DFT results

Within DFT-PBEsol, Be5CdTe6 (P31m) is found to have a bulk modulus of 56 GPa.

Within PET-OMat-S (machine-learned potential), Ti₄Ag (I4/mmm) is found to have a bulk modulus of 98 GPa.

Within rev-vdW-DF2, As₂SSe₂ (R-3m) is found to have a bulk modulus of 40 GPa.

Within DFT-PBEsol, Zn₂Cd₂SeTe₃ (P3m1) is found to have a bulk modulus of 46 GPa.

Within DFT-PBEsol, RaMgPH (P3m1) is found to have a bulk modulus of 43 GPa.

Within DFT-r2SCAN, YScN₂ (Pmmm) is found to have a bulk modulus of 187 GPa.

Within DFT-r2SCAN, T2-MgAl2C2 (P-3m1) is found to have a bulk modulus of 145 GPa.

Within MACE-MPA-0 (machine-learned potential), ZnAu₆Mo (P4/mmm) is found to have a bulk modulus of 130 GPa.

RuPtZnAl (F-43m) was studied in N12, where its bulk modulus equals 204 GPa.

Within DFT-PBEsol, ordered LaIn₀.₅Ga₀.₅ (P4/mmm) is found to have a bulk modulus of 56 GPa.

Mg2SiSn (I4/mmm) was studied in DFT-PBEsol, where its bulk modulus equals 57 GPa.

Within PET-OMat-S (machine-learned potential), Zn₃Hg₃SeS₃Te₂ (Cm) is found to have a bulk modulus of 47 GPa.

Within PET-OMat-S (machine-learned potential), MgPd3Cu2 (P-3m1) is found to have a bulk modulus of 131 GPa.

Hg₆S₃Se₂Te (P-4m2) was studied in Stillinger-Weber (force field), where its bulk modulus equals 56 GPa.

Within PET-OMat-S (machine-learned potential), Zr4TiZn (P4/mmm) is found to have a bulk modulus of 89 GPa.

Within MACE-MPA-0 (machine-learned potential), Zn₂Cd₄SeS₃Te₂ (C2) is found to have a bulk modulus of 45 GPa.